DFT results

r2SCAN meta-GGA predicts that Pu2Pt3 in Cmce has a shear modulus of 38 GPa and a Young's modulus of 103 GPa.
r2SCAN meta-GGA predicts that Pt7CrN16 in R-3 has a magnetic moment of 0.1 μB/atom.
r²SCAN+rVV10 predicts that a HfTi2O6(311) slab in Pbcn has a surface energy of 1.4 J/m2.
r2SCAN meta-GGA gives ScAl53N54 in R3 a density of 3.28 g/cm³, an energy above competing phases of 12 meV/atom and a cohesive energy of 5.82 eV/atom.
r2SCAN meta-GGA gives ErTaC2 in R-3m a shear modulus of 174 GPa and a Young's modulus of 416 GPa.
r2SCAN meta-GGA gives In4Se5S in C2/m a formation energy of -0.6 eV/atom.
r2SCAN meta-GGA predicts that a NaCu7Ga8O16(-111) slab in P1 (remark: may be polar) has a surface energy of 0.9 J/m2.
the study of doping limits (r²SCAN+rVV10, against HSE06's band edges) gives ZnGa2S4 in P-42m a n-type doping limit below the conduction-band bottom of 0.55 eV and a p-type doping limit above the valence-band top of 1.12 eV.
HSE06+D3 gives Sb4As2S3 in P-3m1 a magnetic moment of 0.0 μB/atom.
r2SCAN meta-GGA gives AcCu2Zn9 in I41/amd a volume of 16 Å³/atom.
r2SCAN meta-GGA predicts that Co2AlGe in Fm-3m has a calculated band gap of 0.0 eV.
r²SCAN+rVV10 predicts that inverse spinel Zn2SnO4 in P4122 has an electrons' distance to the next band at their edge of 3.19 eV, a holes' least distance to the next band, among the states near their edge of 0.00 eV, a hole mass in the lightest direction of 2.65 mₑ, a hole mass in the heaviest direction of 7.74 mₑ, a distance from the holes' edge to the other spin's of 0.00 eV and a holes' distance to the next band at their edge of 0.00 eV.
r2SCAN meta-GGA gives Ag24CuP23S24 in Cm a magnetic moment of 0.0 μB/atom.
r2SCAN meta-GGA predicts that Hf8Ti24N32Se in R3m (NSP calculation) has a volume of 10 Å³/atom.
r2SCAN meta-GGA predicts that the point defect P_{i} in ZrGe2 in Cmcm has a volume that one added P atom takes up of 29.8 Å³ and a change of the cell's net moment with one P atom added of 0.00 μB.
r²SCAN, for its lowest face predicts that Ti3AlC2 in P63/mmc has a surface energy of 2.12 J/m² and a work function of 4.52 eV.
r2SCAN meta-GGA predicts that AgIn2AsSe2 in I-4m2 has an energy of the cheapest swap of two unlike atoms of 0.53 eV.
r2SCAN meta-GGA gives a Rb8Na16Sb8TeSe31(110) slab in Cm (remark: may be polar) a surface energy of 0.3 J/m2.
r2SCAN meta-GGA predicts that Ca3In2Ge3 in Pnma has a density of 4.72 g/cm³, an energy above competing phases of 22 meV/atom, a cohesive energy of 3.44 eV/atom and a states at Fermi level of 0.04 per eV per atom.
derived from r²SCAN, and from the RPA on the lowest face (on RPBE's orbitals, with r²SCAN's relaxation) predicts that Re2Al in I4/mmm has a ratio of shear modulus times atomic spacing to surface energy by the RPA of 12.1.
r2SCAN meta-GGA predicts that Ca3SiO5 in I4/mcm has a formation energy of -3.2 eV/atom. Experiment gives Ca3SiO5 (phase not stated) a formation enthalpy of -2881 kJ/mol (298 K).
HSE06+D3 gives Bi2GeTe4 in R3m a calculated band gap of 0.4 eV. Experiment gives Bi2GeTe4 (R-3m) a band gap of 0.23 eV.
HSE06 hybrid DFT gives NiTa2O6 in P42/mnm a calculated least direct gap of 4.51 eV and a calculated band gap with spin-orbit coupling of 4.41 eV.
r²SCAN+U gives the point defect Vac_{V}^× in SnVO4 in P-1 a change of the net moment by a vacancy of -5 μB.